gas-phase dissociation MoCl4(PMe3)⁺ → MoCl4⁺ + PMe3 by ωB97M-V//ωB97X-D3(BJ) (remark: not checked against measurements) -> fragmentation energy at 0 K 2.24 eV
tetragonal (P42/nmc) ZrO2 with In on 12.5% of the cation sites and Ta on 12.5% of the cation sites, stress-free, one quasi-random Zr24In4Ta4O64 cell by r2SCAN+rVV10 -> average transverse effective charge Z*$_T$ of In 3.64 e, average transverse effective charge Z*$_T$ of Zr 5.43 e, average transverse effective charge Z*$_T$ of Ta 6.18 e, average transverse effective charge Z*$_T$ of O -2.65 e
the gas-phase ligand exchange CuCl + SiH(CH3)3 → CuH + SiCl(CH3)3 by PBE0-D3(BJ)//ωB97X-D3(BJ) (remark: not checked against measurements; the saddle lies below the separated products) -> activation enthalpy at 298 K relative to the separated reactants on the singlet surface -15.8 kJ/mol
adsorbed Al(CH$_3$)$_2$ClI on the aluminum-terminated (001) surface of θ-phase CuAl$_2$ precovered by 8.2 chlorine atoms per square nanometer, surface cell area 1.46 nm² by rev-vdW-DF2 (remark: this method missed its lab check on clean surfaces; the surface itself rearranges; the layer rearranges into a higher form than its reference, and a lower one may exist) -> formation energy referenced to solid Al and gas-phase CH$_4$, HCl, HI and H$_2$ -1.36 eV, change in E$_{ads}$ with respect to the pristine surface (positive = less strongly bound) 1.40 eV
electron-induced dipolar dissociation of gaseous OF$_2$ into F⁻ and OF⁺ by ωB97M-V//ωB97X-D3(BJ) (remark: not checked against measurements) -> thermodynamic threshold (T = 0 K) 10.99 eV
gaseous tBuF, name: tert-butyl fluoride by ωB97M-V//ωB97X-D3(BJ) -> energy of the optimised cation relative to the vertically ionised molecule -0.97 eV
unimolecular decomposition of the free ZnHF cation to H + ZnF⁺ by ωB97M-V//ωB97X-D3(BJ) (remark: not checked against measurements) -> fragmentation energy at 0 K 0.62 eV
clean NiAl(110) surface, O atom (bonded to C; one of 4 alike) of intact adsorbed W(CO)6, surface concentration Γ = 1.08 nm⁻² by PBEsol ΔSCF on r2SCAN+rVV10 geometries (remark: its lab check passed, but had no case like this; at best metastable, as a reacted form is lower) -> O 1s binding energy (referenced to the Fermi level, calibrated to one measured line) 532.66 eV
dissociation of OBr$_2$ into BrO and Br in the gas phase by ωB97M-V//ωB97X-D3(BJ) (remark: not checked against measurements) -> bond strength (BDE, 0 K) 1.23 eV
gas-phase ligand-exchange reaction SiCl(CH$_3$)$_3$ + BH$_3$ → SiH(CH$_3$)$_3$ + BH$_2$Cl by transition-state theory with Eckart tunneling on CCSD(T)//ωB97X-D3(BJ) (remark: not checked against measurements) -> log₁₀[k$_∞$(100 °C)/(cm³ molec⁻¹ s⁻¹)] -22.0, log₁₀[k$_∞$(200 °C)/(cm³ molec⁻¹ s⁻¹)] -20.2, log₁₀[k$_∞$(300 °C)/(cm³ molec⁻¹ s⁻¹)] -19.0, log₁₀[k$_∞$(400 °C)/(cm³ molec⁻¹ s⁻¹)] -18.1
nitrogen substituting for oxygen in amorphous InGaZnO$_4$, O site originally coordinated by Ga (1.86 Å), Zn (1.97 Å) and In (2.21 Å), E$_F$ at the CBM, referenced to ½N$_2$ and ½O$_2$ by DD-PBE0 (remark: a learned potential made the glass; not checked against measurements, and a related check on crystals missed; a single hole may be bound too weakly; one site in one model) -> E^f (q = 0) 4.77 eV
In impurity at the Σ9 (114)[1-10] symmetric tilt grain boundary in body-centered cubic Mo, solute swapped for a Mo atom 1.3 Å from the plane of the boundary, one per 0.84 nm² of boundary area by r2SCAN (remark: this method missed its lab check) -> dopant or impurity segregation energy, bulk Mo substitutional site as zero (negative if trapped) -0.17 eV